Simulation summary

Compound & Case & Theory & Remark & Shortest Ti–Si bond [Å] & Maximum Ti–Si bond length [Å] & Length of the Ti-Cl bond to the adsorbed species [Å] \\
\hline
bare, unpassivated (001) surface of the C54 polymorph of TiSi2 & surface Ti atom (bonded to 8 Si, and to Cl of the adsorbate; 0.1 Å above the adsorbate-free surface's top heavy atom; one of 2 alike) beside intact adsorbed MoCl5, θ = 0.64 nm⁻² & r2SCAN+rVV10 & the thin slab distorts; the surface is metastable, as it has a lower form; at best metastable, as a reacted form is lower & 2.60 & 2.85 & 2.59 \\